First-principles data

SrRhTeO₆ in P312 was studied in HSE, where its optical dielectric constant equals 4.10, its index of refraction (n) equals 2.03, its birefringence Δn equals 0.414, its sub-bandgap reflectance equals 0.115 and its electronic polarisability equals 15.4 Å³ per formula unit.

pyrochlore terbium stannate (temp. 600 K) was studied in r²SCAN, where its lattice heat conductivity equals 2.1 W m⁻¹ K⁻¹, its κL (isotopically pure) equals 2.1 W m⁻¹ K⁻¹, its κ_lat (grain size 100 nm) equals 1.7 W m⁻¹ K⁻¹, its phonon thermal diffusivity equals 0.70 mm²/s, its volumetric heat capacity at constant volume equals 3.00 MJ/(m³ K) and its mode-heat-capacity-weighted average anharmonic linewidth as a percentage of frequency equals 7.6.

Within r²SCAN, Ti₃Sn in Cmcm is found to have a high-frequency edge of the phonon DOS of 269 cm-1, a phonon band center of 180 cm-1, a Debye temperature ΘD based on the mean phonon frequency ⟨ω⟩ of 345 K, a max. phononic bandgap width of 0 cm-1, an E_ZPE of 33.4 meV/atom and a specific isochoric heat capacity cv at T = 298 K of 0.356 kJ/(kg K).

TbFe₂B₂ in I4/mmm was studied in r²SCAN, where its square root of the per-axis mean-square displacement (MSD) of Tb at 298 K equals 0.067 angstrom, its square root of the per-axis mean-square displacement (MSD) of Fe at 298 K equals 0.063 angstrom and its square root of the per-axis mean-square displacement (MSD) of B at 298 K equals 0.085 angstrom.